Q: What does SCAN give for a nanosheet of As2Se3 (C2/m) (layer count 1)?
A: The calculated band gap is 0.95 eV.
Experimentally, bulk As2Se3 (amorphous) has an optical gap of 1.8 eV (300 K, optical absorption).

Task: estimate the PBEsol result for Zn substituting for Co in Li2MnCoP2 (P-4m2) (1 in 8).
Answer: DOS within ~0.4 eV of E_F 0.478 states/eV per atom

Q: What does rev-vdW-DF2 give for Ti (P6/mmm)?
A: The DOS within ~0.4 eV of E_F is 1.185 states/eV per atom.

Q: What does rev-vdW-DF2 give for the WGeSi (110) surface (I4mm) (4.6 Å thick film)?
A: The E_surf is 2.06 J/m².

Task: estimate the GLLB-SC result for a nanosheet of Sn2S3Se (C2/m) (2 monolayers).
Answer: calculated smallest direct gap 1.818 eV

Q: What does PBE give for the (11-20) surface of IrPtAu2 (P-6m2) (8.3 Å film)?
A: The calculated band gap is 0.00 eV.

Q: What does PBEsol give for the (100) surface of Co4Pd3 (C2/m) (10.4 Å film)?
A: The DOS within ~0.2 eV of E_F is 1.074 states/eV per atom, the degree of spin polarisation around E_F is -70.85 % and the maximum local spin moment is 1.926 μB.

Q: What does TPSS give for SiSn (P1)?
A: The calculated highest occupied to lowest unoccupied eigenvalue gap is 0.000 eV.

Task: estimate the PBE+D3(BJ) result for TiHf2S3Se3 (P3m1).
Answer: isotropic shear modulus μ (Hill approximation) 27.97 GPa, E_Hill 67.57 GPa, second-order elastic constant C11 125.5 GPa, second-order elastic constant C12 23.00 GPa and second-order elastic constant C13 10.91 GPa

Q: What does PBE give for the wurtzite InP (10-10) surface (P63mc) (14.6 Å thick film)?
A: The average nearest-neighbour interatomic distance is 2.547 Å, the height difference between the highest and lowest nuclei in the film is 12.67 Å and the minimum distance between any two atoms is 2.471 Å.

Q: What does PBEsol give for CdMg3S4 (R3m) (with -1.5% equibiaxial strain applied parallel to (111))?
A: The lattice parameter a is 7.929 Å and the unit-cell edge length c is 9.990 Å.

Q: What does PBE give for a neutral Si vacancy (site 3 of 5) in GeSi5N8 (Pm) (28-atom cell)?
A: The average outward displacement of the defect's nearest neighbors is 0.107 Å and the displacement d_max of the most displaced host atom is 0.185 Å.